{"compound": "NiCu6", "space_group": "C2/m", "method": "MACE-MPA-0 (machine-learned potential)", "remark": "without LO-TO splitting", "highest-frequency Γ mode without LO–TO splitting [cm⁻¹]": 238}
{"compound": "Mg2MoN3", "space_group": "C2/c", "method": "SevenNet-l3i5 (machine-learned potential)", "remark": "without LO-TO splitting", "highest-frequency Γ mode without LO–TO splitting [cm⁻¹]": 716}